According to r²SCAN+U+rVV10, CsTi2Br7 (space group No. 11) has a conduction-band density-of-states effective mass of 11 m_0, an effective DOS N_c (T = 300 K) of 8.7e+20 cm⁻³, a splitting between the lowest CB and the next like-spin CB of 0.09 eV, an effective hole mass for density of states calculations of 22 m_0, an effective density of states at the valence band edge at 300 K of 2.5e+21 cm⁻³ and a VB1–VB2 splitting in the spin channel of the VBM of 0.00 eV.